SiF3CH3* → CH3* + SiF3* on Si-terminated RhSi(011) (MnP-type, b < a < c); rev-vdW-DF2; C-Si distance in the transition state (breaking bond) 2.08 Å; magnitude of the transition state's imaginary frequency (rigid slab) 176 cm-1; net Bader charge on the adsorbate in the transition state -0.28 e; zero-point correction to the forward barrier -0.04 eV
splitting of surface-bound SiH2CH3 into surface-bound CH3 and SiH2 on the Si-terminated (210) face of TiSi (b shortest, a longest); rev-vdW-DF2; C-Si distance in the transition state (breaking bond) 2.84 Å; magnitude of the transition state's imaginary frequency (rigid slab) 118 cm-1; net Bader charge on the adsorbate in the transition state -0.74 e; zero-point correction to the forward barrier -0.09 eV
SiI2CH2CHCH2(ads) → CH2CHCH2(ads) + SiI2(ads) on NiSi2(111) with Si termination; rev-vdW-DF2 (remark: a reactant or product has no intact minimum; further bonds break past the saddle); C-Si distance in the transition state (breaking bond) 2.47 Å; magnitude of the transition state's imaginary frequency (rigid slab) 137 cm-1; net Bader charge on the adsorbate in the transition state -0.56 e; zero-point correction to the forward barrier -0.05 eV
SiF3CH3(ads) → CH3(ads) + SiF3(ads) on NbSi2(10-12) with Si termination; rev-vdW-DF2 (remark: the surface itself rearranges; a much lower path may exist; DFT didn't follow the whole path); C-Si distance in the transition state (breaking bond) 2.50 Å; magnitude of the transition state's imaginary frequency (rigid slab) 111 cm-1; net Bader charge on the adsorbate in the transition state -0.85 e; zero-point correction to the forward barrier -0.06 eV